DFT results

## ilmenite nickel(II) titanate in #148
RPBE results
theoretical band gap: 1.35 eV

## rhombohedral LAO
SCAN results
theoretical band gap: 4.38 eV
measured: band gap = 5.6 eV (perovskite)

## Ca2AlTaO6 in P21/c
r2SCAN0 results
theoretical band gap: 7.06 eV

## Heusler Ru₂TiSn
HSEsol results
theoretical band gap: 0.65 eV